DFT results

* LaYO3 (#156): DFT-PBE (remark: doubtful) nearest-neighbor distance averaged over all atoms 2.333 Å, average distance from the Y site to its 4 nearest neighbors 2.241 Å